DFT results

formula; case; theory; remark; result
polar orthorhombic (Pca21) ZrO2 with Y on 6.25% of the cation sites, Sc on 6.25% of the cation sites and compensating vacancies on 3.12% of the O sites; stress-free, one quasi-random Zr28Y2Sc2O62 cell, single domain, axis 1 the long one and 3 along the polarization as counted from fluorite; DFT-r2SCAN; "not checked against measurements; a more distorted form of the stress-free polar phase is lower"; "piezoelectric charge coefficient (d33) -0.9 pm/V; piezoelectric charge coefficient (d31) -0.4 pm/V; piezoelectric charge coefficient (d32) -3.8 pm/V; piezoelectric charge coefficient (d15) -0.6 pm/V; piezoelectric charge coefficient (d24) 10.6 pm/V; d33,f of a substrate-clamped film along the c axis -2.30 pm/V"
zinc–barium neutral-atom pair in isolation; lowest-energy state found, separate α and β spatial orbitals; scalar-relativistic CCSD(T); unlike r2SCAN's; "twice the total spin projection (2S_z) at 2.8 Å 0.00; twice the total spin projection (2S_z) at 3 Å 0.00; twice the total spin projection (2S_z) at 3.25 Å 0.00"
(101) surface of α-cristobalite SiO2 with a single-silanol density of 4.9 nm⁻²; "Si atom (in C2H6ClSi; bonded to 2 C and Cl, and to O of the surface) of the adsorbed product of the step O-H* + SiMe3Cl → O-SiMe2Cl* + CH4, adsorbate coverage of 0.61 per nm²"; r2SCAN on r2SCAN+rVV10 geometries; the product may have lower forms; "Bader charge on Si in the ground state 2.92 e; Bader charge of Si with the core hole (hole charge included) 2.29 e; number of electrons gained by the adsorbate on core-hole formation from Bader analysis, which overestimates the charge transfer 0.21"
amorphous-phase InGaZnO4; "O atom (bonded to 2 In and 1 Ga; 3.35 Å from the defect) at interstitial H (charge -1; as H on metal; nearest metals Ga at 1.6 Å, Ga at 2.6 Å, In at 2.7 Å, Zn at 2.9 Å and Ga at 3.0 Å)"; DFT-r2SCAN; "not checked against measurements; a learned potential made the glass; usually not the lowest form at this charge; without the cell's charged background, about 0.2 eV higher per unit of positive charge; with the core hole its sign may differ"; "O 1s binding energy shift without final-state effects, relative to the O average in the defect-free film -0.36 eV; initial-state oxygen 1s core-electron binding energy minus that of the same atom without the defect -0.21 eV"
amorphous SiO2 with one OH group per six Si atoms (Si36O75H6 model); reaction Si-OH + H2O → Si-OH + H2O of one molecule with one Si-OH bond, minimum over the sampled bonds of this type; r2SCAN+rVV10; "this method missed its lab check on reaction energies; the glass is a bond-switching model; an exchange, so it measures only a rearrangement of the glass"; net reaction energy (zero at infinitely separated molecule and glass, byproduct evolved as free gas, exothermic negative) -0.05 eV
the gas-phase reaction GaMe3(SMe2) → GaMe3 + Me2S; -; r2SCAN-D4//PBE0-D3(BJ); this method missed its lab check; BDE at 298 K 58.7 kJ/mol
otherwise H-covered Si(001)-2×1; "band of the bend of GeH bonded to three Si (2 modes per cell) at the reacting site after the step Cl* + H* → HCl(g) (with one atom from each of two neighbouring top atoms that aren't dimerised (SiH-Cl and GeH-H); each site atom also has an outer H), 2.4 nm² cell"; DFT-PBEsol; the product may have lower forms; harmonic freq. (intensity-weighted avg.) 542 cm⁻¹
adsorbed Si(CH3)2(OC(CH3)(CHC(CH3)(O))) species on the (110) facet of Mo; -; rev-vdW-DF2; -; "nearest-neighbour C_ads–Mo_surf distance 2.23 Å; nearest-neighbour O_ads–Mo_surf distance 2.11 Å; nearest-neighbour Si_ads–Mo_surf distance 2.65 Å; longest C-C bond length in the adsorbate 1.51 Å; maximum C–O bond distance in the adsorbate 1.48 Å; length of the O–Si bond in the adsorbed state 1.87 Å"
one Cl atom on unsupported monolayer graphene containing a six-atom ring vacancy with substitutional N at its 6 edge sites; at its landing site; rev-vdW-DF2 on r2SCAN+rVV10 geometries; -; magnetic moment from the integrated net spin density 1 μB
amorphous HfO2 with 6.7 OH groups/nm²; "C atom (bonded to H and 2 C; one of 4 alike) of intact adsorbed MgCp2, adsorbate coverage of 0.84 per nm²"; HSE06 ΔSCF on r2SCAN+rVV10 geometries; "its lab check passed, but had no case like this; one small patch, and a learned potential made the glass; partly dissociated, with a bond stretched by over 18%"; E_B(C 1s) (adsorbate-free surface E_vac = 0, calibrated to one experimental line) 287.77 eV
Si(OEt)4 adsorbed on TiN(111), with a full layer of O in the places of the next N; coverage 0.68 × 10¹⁴ cm⁻², molecular state; r2SCAN+rVV10; "an idealized termination; a bond of the surface opens"; "shortest interfacial O-Ti bond, adsorbate O to substrate Ti 2.12 Å; largest change in d(C–O) from the free to the adsorbed molecule 0.045 Å; largest change in d(Si–O) from the free to the adsorbed molecule 0.034 Å; largest change in C-C bond length on adsorption -0.010 Å"
the aqueous oxidation of the Ge-Si bond of Ge(SiH3)(OH)2-SiH3 (a cluster model of SiGe) by H2O2 with H3O⁺; 3 further explicit waters, etchant at 1 mol/L, its parts already together, multistep oxidation; r2SCAN-D4/SMD//B3LYP-D4; this method missed its lab check; "free energy of the pre-reaction complex with respect to the isolated reactants at 25 °C -2.3 kJ/mol; G(INT1) − G(separated reactants) at 25 °C with the bond intact 61.4 kJ/mol; Gibbs energy at 25 °C of the second transition state, where the germanium–silicon bond breaks, referenced to infinitely separated reactants 80.1 kJ/mol; Gibbs free energy of the second intermediate (bond cleaved, nothing in its place) relative to the separated reactants at 25 °C 13.4 kJ/mol; Gibbs energy of the third transition state relative to the separated reactants (Ge-O forms, O-O breaks and 2 H transfers, 25 °C) 26.7 kJ/mol; product-complex free energy at 25 °C, referenced to the free reactants -448.9 kJ/mol"
Cu adatom on freestanding pristine 1H-MoS2 monolayer, biaxially stretched by 6%; -; r2SCAN+rVV10; not checked against measurements; activation energy for penetration of the sheet from the site where it lands 2.04 eV
twin boundary on (321) in C11b WSi2; -; PBEsol with spin–orbit coupling + Landauer transport; "the same calculation in r2SCAN missed its lab check on pure metals' clean boundaries; sensitive to the cell, as the crystal has few channels"; "area-normalized resistance 23.3 fΩ m²; 1 − T̄ (T̄ = mean electron transmission probability) 76.0 %; Landauer conductance per unit cross-sectional area 0.03259 ×10¹⁵ S/m²"
amorphous TiO2 with 4.1 OH per nm², carrying the product of O-H* + MoF6 → O-MoF5* + HF (with that O pulled off the surface in the product's settled form); reaction MoOF5* + H2 → MoHF5(OH)*, 1.46 nm² cell, gas at 10 Pa; transition-state theory on ωB97M-V//r2SCAN+rVV10; "not checked against measurements; one patch of a glass that a learned potential made; the precursor's own reaction is doubtful; the product can fall back, so it assumes a further step that takes 1 s; the reference surface relaxed to a lower form; with estimated vibrations"; "log10 of the net turnover frequency in s⁻¹ at 150 °C, neglecting competing reactions -26.1; log10 of the net turnover frequency in s⁻¹ at 250 °C, neglecting competing reactions -20.8; log10 of the net turnover frequency in s⁻¹ at 350 °C, neglecting competing reactions -18.9; log10 of the net turnover frequency in s⁻¹ at 450 °C, neglecting competing reactions -17.9"
substitution of C2H4NO2⁻ for H2O in aqueous [Fe(H2O)6]³⁺ to form [Fe(C2H5NO2)(OH)(H2O)4]²⁺; ligand, in any protonation state: glycinate; r2SCAN-D4/SMD//B3LYP-D4 with no outer waters; "the same calculation in ωB97M-V/SMD missed its lab check; the method's mean absolute error on like measurements is 8.8 log units"; base-10 logarithm of the binding constant K at 25 °C 27.4